1. Sr2VGeO6 in Fm-3m: PET-OMat-S (machine-learned potential) volume 12 Å³/atom
2. LaScPd2InGa in P2/m: r²SCAN volume 21 Å³/atom